Computed values

Pt2Ag3 in P2/m, neutral C interstitial, 40-atom cell, Ag-rich by r2SCAN meta-GGA -> formation energy 1.41 eV
Ga5AlPSb5 in P1, triclinic, point defect P_Ga (q = 0) (site 4 of 5), 24-atom simulation cell, with respect to the elemental phases by HSE06 hybrid DFT (remark: doubtful: it includes the strain energy of another functional's geometry) -> formation energy 2.29 eV
Cd4SnSe5 in C2/m, monoclinic, point defect V_Cd (q = 0) (site 1 of 2), 30-atom simulation cell, with respect to the elemental phases by PET-OMat-S (machine-learned potential) -> formation energy 1.05 eV
BeNi2Si in P4/mmm, neutral Si vacancy, 32-atom cell, from the pure elements by r2SCAN+rVV10 -> formation energy 1.00 eV
GaAl4As2Sb3 in P1, triclinic, point defect O_i (q = 0), 40-atom simulation cell, with respect to the elemental phases by r2SCAN meta-GGA -> formation energy -1.47 eV
Ru2NiCuAl2 in P4mm, tetragonal, point defect V_Ni (q = 0), 24-atom simulation cell, with respect to the elemental phases by r2SCAN meta-GGA -> formation energy 1.25 eV
RuAl12 in Im-3, cubic, point defect Ru_Al (q = 0), Al-rich limit, 26-atom supercell by GGA-PBEsol -> formation energy 1.50 eV
Sn2BiSbSe5 in Cm, monoclinic, point defect Sn_Sb (q = 0), 36-atom simulation cell, with respect to the elemental phases by AM05 (remark: doubtful: it includes the strain energy of another functional's geometry) -> formation energy -0.41 eV
ZrRhPdAu in Pmmm, neutral Au-on-Pd antisite, 32-atom cell, from the pure elements by r2SCAN+SOC (remark: doubtful: it includes the strain energy of another functional's geometry) -> formation energy 1.14 eV
V2TaNbO8 in Cmm2, neutral O vacancy (site 1 of 4), 24-atom cell, from the pure elements by r2SCAN meta-GGA -> formation energy 5.84 eV
RhTeCl, point defect Cl_Te (q = 0) in a sheet, 36-atom simulation cell, with respect to the elemental phases by r2SCAN meta-GGA -> formation energy 0.88 eV
TiNbPdZn in P4mm, neutral Ti-on-Pd antisite, 32-atom cell, from the pure elements by MACE-MPA-0 (machine-learned potential) -> formation energy 1.50 eV